We ran rev-vdW-DF2 on the (100) orthorhombic Pb4CdS5 surface (space group No. 71) (film 4.1 angstroms in thickness) (remark: doubtful: the cells may differ in a second way, such as a distortion that only some of them made, so their differences needn't come from the stated change) and found that its ionization potential (IP) is 4.92 eV. When the (11-20) rhombohedral Ta4Mo3 surface (space group No. 160) (film 4.5 angstroms in thickness) is calculated with r²SCAN, the density of states within about 0.2 eV of the Fermi energy is 1.211 states/eV per atom. When substitutional bromine on the tellurium site (Br_Te) in monoclinic Ag2GeSeTe2 (space group No. 8) (1 out of 12) is calculated with PBEsol, the computed E_LUMO − E_HOMO is 0.000 eV. We ran HSE06+D3(BJ) on a nanosheet of monoclinic Mo3S2Se4 (space group No. 8) (N = 2 layers) and found that its conduction-band effective mass is 0.44 m₀. When the (001) tetragonal Sc2Ti2Sn2N surface (space group No. 139) (film 22.1 angstroms in thickness) is calculated with MACE-MPA-0 (machine-learned potential), the γ_surf is 0.62 J m⁻². We ran PBEsol on the (110) Heusler MnPd2In surface (film 8.9 angstroms in thickness) (remark: doubtful) and found that its spin polarization near E_F is -20.36 %. We ran BEEF-vdW on monoclinic HfTaTi2Se8 (space group No. 8) and found that its density of states within about 0.4 eV of the Fermi energy is 0.416 states/eV per atom. We ran r²SCAN on substitutional selenium on the phosphorus site (Se_P) (4-fold site) in tetragonal BaYMn4P4 (space group No. 123) (1 out of 16) and found that its substitution energy E_sub is 0.10 eV.